{"compound": "PdAu2Sn4", "space_group": "#166", "method": "HSE06", "remark": "without LO-TO splitting", "highest phonon wavenumber at q = 0 (without LO–TO splitting) [cm⁻¹]": 174}
{"compound": "SrTiF5", "space_group": "#15", "system": "under 6 GPa pressure", "method": "PBEsol", "remark": "without LO-TO splitting", "highest phonon wavenumber at q = 0 (without LO–TO splitting) [cm⁻¹]": 591}